r2SCAN run on BaIn2Sn3 [C2/m] finished: Bader partial charge averaged over Ba sites = 1.24 e, Bader partial charge averaged over In sites = -0.13 e, Bader partial charge averaged over Sn sites = -0.33 e
r2SCAN run on Cs2Zn3ScF12 [R-3m] finished: electric field gradient (EFG) Vzz at cesium nuclei = -0.33 ×10²¹ V/m², EFG asymmetry (Cs) = 0.00, modulus of the cesium nuclear quadrupole coupling e²Qq/h = 0.028 MHz, highest ν_NQR(Cs) = 0.006 MHz, electric field gradient (EFG) Vzz at zinc nuclei = -3.64 ×10²¹ V/m², EFG asymmetry (Zn) = 0.18